Calculated properties

| Compound | Space group | System | Method | Remark | Result | experimental value |
|---|---|---|---|---|---|---|
| tetragonal silicon disulfide | - | +1.12% shear, axes [110] and [001] | r2SCAN | - | frequency of the lowest Γ-point optical mode (negative values denote imaginary frequencies) 124.1 cm⁻¹; average high-frequency dielectric constant 4.848; isotropically averaged refractive index n(λ → ∞) 2.202 | - |
| CaRu₂Sb₂ | I4/mmm, #139 | - | WC | - | mean atomic volume 21.8 A^3/atom | - |
| CdHgSe2 | P3m1 | 3 + 3 superlattice | LAK | - | computed VBM–CBM gap 0.22 eV | - |
| ordered Si₀.₆₂₅Ge₀.₃₇₅ | P1, #1 | - | LDA | doubtful: it includes the strain energy of another functional's geometry | formation energy from the elements 0.14 eV per atom | - |
| BaSr₂O₃ | Immm, #71 | - | r2SCAN | - | frequency of the lowest Γ-point optical mode (negative values denote imaginary frequencies) 76.41 cm⁻¹ | - |
| Mg3ZnO4 | C2/m | at 4.5 GPa | rigid-ion Morse (force field) | - | mean atomic volume 9.2 A^3/atom | - |
| BaMgHg₂Al₂ | P3̄m1, #164 | using the BaMgAu₂Al₂ cell parameters | PBEsol | without LO-TO splitting | highest optical phonon frequency at Γ 291 cm⁻¹ | - |
| Ni₂AgSb | Fm3̄m, #225 | - | BEEF-vdW | - | density of states N(E) averaged over approximately EF ± 0.2 eV 0.646 states/eV per atom; ⟨vF⟩ 4.922 10⁵ m/s; Hill-averaged shear modulus GH 26.38 GPa; E_VRH 73.60 GPa; elastic constant C11 133.6 GPa; elastic constant C12 108.9 GPa | - |
| Hg2Zn3CdSe6 | P1 | - | PET-OMat-S (machine-learned potential) | - | mean atomic volume 26.8 A^3/atom | - |
| Ca4MgTe5 | Immm | - | HISS | - | computed VBM–CBM gap 2.72 eV | - |
| Zn6S2Te3Se | Cm | - | PBEsol | - | formation energy from the elements -0.53 eV per atom | - |
| Ga₇As₄Sb₃ | R3m, #160 | 2 GPa | PBEsol | - | frequency of the lowest Γ-point optical mode (negative values denote imaginary frequencies) 28.64 cm⁻¹ | - |
| PbS2 | I4/mcm | +2.4% uniaxial strain along [100] | PBEsol | - | mean atomic volume 23.0 A^3/atom | - |
| Rb₂YScS₄ | P3̄m1, #164 | - | GW (G₀W₀@r²SCAN) | - | computed VBM–CBM gap 3.83 eV | - |
| Ag2ScF5 | Immm | - | PET-MAD-S 1.6 (machine-learned potential) | - | frequency of the lowest Γ-point optical mode (negative values denote imaginary frequencies) 71.23 cm⁻¹ | - |
| gallium tantalate | Cmmm, #65 | ε_[100] = +2%, uniaxial | r2SCAN | - | strain energy Es 7.273 meV per atom; axial stress under uniaxial loading (tensile positive) 10.79 GPa | - |
| KTlO₂ | R3m, #160 | - | SOGGA | - | formation energy from the elements -1.07 eV per atom | - |
| CdAg | I41/amd | on the lattice of AuAg | r2SCAN | - | computed VBM–CBM gap 0.00 eV | unstrained CdAg (Pm-3m): band gap = 0 eV (metallic, no gap) |
| BaPdCuGa | R3m, #160 | - | TM | - | formation energy from the elements -0.39 eV per atom | - |
| RhCu | Pm3̄m, #221 | - | PBEsol+DMFT | - | largest long-lived d-shell local moment in the paramagnetic state 0.326 μ_B; maximum short-time (τ = 0) d-shell moment 1.262 μ_B; mass enhancement m*/m 1.379 | - |
| NbPd₂ | I4/mmm, #139 | - | PBEsol | - | formation energy from the elements -0.40 eV per atom | - |
| V₄SnB₂Se | P6̄m2, #187 | using the V₄SnC₂Se cell parameters | r2SCAN | - | avg. NN distance rNN 2.241 Å; average nearest-neighbor distance at the 6-coordinate B site 2.110 Å | - |
| TaGeSi | I4mm | - | PBEsol | - | basal-plane ρλ 12.03 10⁻¹⁶ Ω m²; ρ0 × λ (∥ c) 16.32 10⁻¹⁶ Ω m² | - |
| Sc₂SiTe | R3̄m, #166 | -1% equibiaxial strain in (101̄0) | HSE03+SOC | - | computed VBM–CBM gap 0.00 eV | - |
| Ca₄As₂ClI | R3̄m, #166 | - | PBEsol | - | total (electronic + ionic) dielectric constant 14.4 | - |
| K₂CdGeSe₄ | I4̄2m, #121 | - | MGGAC | - | directionally averaged hole effective mass (harmonic mean) 1.022 m_e | - |
| BeHg₄SSe₄ | R3m, #160 | - | HSE06 | - | average electron effective mass 0.04 m_e | - |
| InGaSb2 | P3m1 | - | PET-MAD-S 1.6 (machine-learned potential) | - | Hill-averaged shear modulus GH 24.48 GPa; E_VRH 62.03 GPa; elastic constant C11 80.10 GPa; elastic constant C12 26.70 GPa; elastic constant C13 23.77 GPa; elastic constant C33 90.47 GPa | - |
| Mg₂Sc₂Cd₃Zn | P4̄m2, #115 | - | PET-OMat-S (machine-learned potential) | without LO-TO splitting | highest optical phonon frequency at Γ 234 cm⁻¹ | - |
| Sn₂ZrS₃Se₃ | P3m1, #156 | 2 GPa | rVV10 | - | mean atomic volume 23.8 A^3/atom | - |
| In₂TaAsO₈ | Cmmm, #65 | using the Ga₂TaAsO₈ cell parameters | HSE06 | - | computed lowest direct band-gap energy E_dir 3.783 eV | - |
| CoSbTe | P2₁3, #198 | - | SevenNet-0 (machine-learned potential) | - | Hill-averaged shear modulus GH 31.59 GPa; E_VRH 85.69 GPa; elastic constant C11 143.6 GPa; elastic constant C12 77.09 GPa; elastic constant C44 30.52 GPa; maximum zone-centre vibrational frequency of the computational cell 174.3 cm⁻¹ | - |